DFT-PBEsol predicts that MgAg2Cu(100) surface (I4/mmm) (6.0 Å film) has a density of states within about 0.2 eV of the Fermi level of 0.336 states/eV per atom.

DFT-PBEsol gives a neutral Cl vacancy in a sheet of CuC4N2H4Cl2 (26-atom cell) (remark: doubtful) an ionization energy of 4.23 eV.

hybrid DFT (HSE06) predicts that NaAg5As2S8 (Pm) (remark: doubtful) has an extinction coefficient at 589 nm of 0.119.

hybrid DFT (HSE06) predicts that Pd replacing Ir (Pd_Ir) (site 1 of 3) in Y2Ir4CoSi3 (P-4m2) (1 in 16) has a density of states within about 0.4 eV of the Fermi level of 0.386 states/eV per atom, a spin polarisation near the Fermi level of 0.21 %, a net spin moment of the cell of 8.571 μB and a largest spin moment on one atom of 2.228 μB.

DFT-PBEsol predicts that the (001) surface of TiTaB3 (Cmcm) (7.7 Å film) has a surface energy of 4.07 J/m2.

DFT (r2SCAN) gives Y6In3O2 (I4/mmm) a density of states within about 0.4 eV of the Fermi level of 0.474 states/eV per atom.

SCAN+rVV10 gives ordered Ba0.5Sr0.25Ca0.25 (P4mm) a density of states within about 0.4 eV of the Fermi level of 1.318 states/eV per atom.

DFT-PBEsol predicts that Ba2IrCuO6 (I4/m) (remark: not the ground state) has a density of states within about 0.4 eV of the Fermi level of 0.563 states/eV per atom, a spin polarisation near the Fermi level of 19.56 % and a largest spin moment on one atom of 1.024 μB.

DFT (r2SCAN) predicts that a neutral native La interstitial (La_i) in La2Au3Al4Si2 (Cmmm) (33-atom cell) has a density of states within about 0.4 eV of the Fermi level of 0.303 states/eV per atom.

DFT (r2SCAN) predicts that As replacing N (As_N) in GaAlNSb (Cc) (1 in 8) has a lattice constant a of 7.631 Å, a lattice constant b of 7.607 Å, a lattice constant c of 6.395 Å, a mean distance from the doped site to its 4 nearest neighbours of 2.409 Å and a change in volume per atom of 4.948 %.

HISS predicts that the (11-20) surface of LiBa2CuP2 (P-6m2) (10.7 Å film) has an ionization energy of 3.47 eV.

r2SCAN+D3(BJ)-ATM predicts that a neutral native Al interstitial (Al_i) in YAgAl (P31m) (54-atom cell, from the pure elements) has a defect formation energy of 1.80 eV.

DFT (r2SCAN) predicts that Hf replacing Yb (Hf_Yb) (20-fold site) in YbCuAl2 (C2/m) (1 in 9) (remark: doubtful: two programs disagree under PBEsol) has a density of states within about 0.4 eV of the Fermi level of 2.227 states/eV per atom.

DFT (r2SCAN) gives an isolated sheet of Ge3Te4 (R-3m) (1 layer) (remark: doubtful) a density of states within about 0.2 eV of the Fermi level of 0.553 states/eV per atom.

vdW-DF2 predicts that Mn replacing Cu (Mn_Cu) in CuAlTe2 (I-42d) (1 in 8) has a net spin moment of the cell of 4.069 μB and a largest spin moment on one atom of 3.565 μB.

DFT (r2SCAN) predicts that Cs2HfCl4Br2(100) surface (C2/m) (12.7 Å film) has an ionization energy of 6.35 eV.

hybrid DFT (HSE06) gives the (11-20) surface of Sn3Ge4C (P3m1) (8.1 Å film) a work function of 4.63 eV.

HSEsol predicts that P replacing S (P_S) (site 3 of 3) in Ba6PtS5 (C2/m) (1 in 15) has a theoretical widest gap near the Fermi level of 1.374 eV, a theoretical gap between filled and empty levels of 1.198 eV and a net spin moment of the cell of 1 μB.

r2SCAN+D3(BJ)-ATM predicts that an isolated sheet of ordered W0.25Mo0.75SeTe (Cm) (2 layers) (remark: doubtful) has a hole mass (harmonic mean over directions) of 1.815 m_e.

DFT-PBEsol gives IrPdGe2 (Pmn21) an energy of formation of -0.45 eV/atom.

PBEsol+DMFT predicts that Co replacing Ti (Co_Ti) in TiIrSi (Pnma) (1 in 8) has a largest lasting moment of a d shell in the paramagnet of 0.653 μB and a largest instantaneous moment of a d shell of 1.604 μB.

MACE-MPA-0+D3(BJ) (machine-learned potential) predicts that MgPt3O8 (R-3m) has an energy of formation of -0.90 eV/atom.

DFT-PBEsol gives ordered Ga0.5Al0.5As0.125Sb0.875 (Cm) a shear modulus (Hill average) of 31.05 GPa, a Young's modulus (Hill average) of 78.28 GPa, a Poisson's ratio (Hill average) of 0.260 and a Vickers hardness (empirical estimate) of 4.689 GPa.

hybrid DFT (HSE06) predicts that LaYO3 (C2/m) (remark: doubtful) has a mean electron mass of 1.00 m_e.